First-principles data

BaAs [P-6m2]
functional: MVS
electron effective mass m*: 0.22 m_e

ordered Cd0.75Zn0.25Se0.75Te0.25 [Pm]
functional: DFT-LDA
electron effective mass m*: 0.04 m_e

Zn5OSe4 [I-4m2]
functional: r2SCAN+D3(BJ)
electron effective mass m*: 0.13 m_e

Li2AlBS4 [I-4]
functional: WC
electron effective mass m*: 0.44 m_e

YScGe2O7 [C2]
functional: mBEEF
electron effective mass m*: 0.52 m_e

SrSeF6 [C2/m]
functional: AM05
remark: doubtful
electron effective mass m*: 1.32 m_e

BiSbSTeSe [Cm]
functional: optB86b-vdW
electron effective mass m*: 0.31 m_e

Cu2CdSiTe3Se [Cm]
functional: DFT (r2SCAN)
remark: doubtful
electron effective mass m*: 0.10 m_e

YTeI [P4/nmm]
functional: DFT (PBEsol)
electron effective mass m*: 0.43 m_e

CdSbO2Cl [P2_1/m]
functional: r2SCAN+D4
electron effective mass m*: 0.72 m_e

Al4BAs5 [R3m]
functional: DFT (r2SCAN)
electron effective mass m*: 0.12 m_e

Al2S2Se [Imm2]
functional: PBEsol+D3
electron effective mass m*: 0.40 m_e

Cd2PbZnSe4 [I-42m]
functional: DFT (PBEsol)
electron effective mass m*: 0.32 m_e

ordered BaAs0.25P2.75 [P1]
functional: DFT (PBEsol)
remark: doubtful
electron effective mass m*: 0.70 m_e

LiPbCl3 [Pm]
functional: TASK
electron effective mass m*: 1.00 m_e

AgIn2S3I [Cm]
functional: DFT (PBEsol)
electron effective mass m*: 0.15 m_e

Au2Al2SeS3 [P1]
functional: DFT (r2SCAN)
electron effective mass m*: 0.31 m_e

Li2LaBiTe4 [P2/m]
functional: optB88-vdW
electron effective mass m*: 0.27 m_e

Ca4P2HI [R-3m]
functional: r2SCAN+SOC
electron effective mass m*: 0.60 m_e

Zn2Si2P3Sb [C2]
functional: AM05
electron effective mass m*: 0.26 m_e

Ba2LaAgF8 [I4/mmm]
functional: DFT (r2SCAN)
electron effective mass m*: 0.66 m_e

BaCa2Sb2 [P-3m1]
functional: EV93
electron effective mass m*: 0.58 m_e

MgHg2ZnTe2S2 [Fmm2]
functional: DFT (r2SCAN)
electron effective mass m*: 0.09 m_e

ScTaN2O [Pmc21]
functional: DFT-LDA
electron effective mass m*: 0.74 m_e

RbMgP3O6 [R3]
functional: r2SCAN+D3(BJ)-ATM
remark: doubtful
electron effective mass m*: 1.30 m_e

InGa3Al2P6 [Cm]
functional: HISS+SOC
electron effective mass m*: 0.35 m_e

LiAuP2 [C2/m]
functional: TASK
electron effective mass m*: 0.23 m_e

Cu2GaBTe4 [I-4]
functional: TASK
remark: doubtful
electron effective mass m*: 0.25 m_e

LiCaCoH6 [F-43m]
functional: M11-L
electron effective mass m*: 0.85 m_e

CaPdBi2O6 [R3]
functional: DFT (r2SCAN)
electron effective mass m*: 0.98 m_e

GaSiO3 [P-31m]
functional: MS-PBEl
electron effective mass m*: 0.37 m_e

Ca2WO5 [C2]
functional: DFT (r2SCAN)
remark: doubtful: two programs disagree under PBEsol
electron effective mass m*: 3.07 m_e